Simulation summary

ZnGeTe2 (space group P3m1) by r2SCAN+rVV10 → ρ_calc 5.808 g/cm³, mean NN distance 2.687 Å, lattice constant a 4.252 Å, unit-cell edge length c 7.180 Å, avg. 1NN shell distance (Te site) 2.719 Å
BaMoAsO6 (space group P312) by r2SCAN → ρ_calc 5.135 g/cm³, mean NN distance 1.959 Å, lattice constant a 5.158 Å, unit-cell edge length c 5.673 Å, average As-site bond length (6 nearest neighbors) 1.850 Å